1. tetragonal Cd2GeSiP4 in No. 82, under 3 GPa: PET-OMat-S (machine-learned potential) average volume per atom 21.5 Å³/atom
2. Sc2CS in R3m, +2% biaxial strain in the (0001) plane, other dimensions held: HSE06 calculated minimum vertical band gap 1.499 eV